First-principles data

Sr-hardystonite (strontium zinc silicate) | HSE06 | computed bandgap energy: 5.81 eV
Li₂CrZr₂S₆ (lithium chromium zirconium sulfide) [C2/m] | r²SCAN | computed bandgap energy: 0.00 eV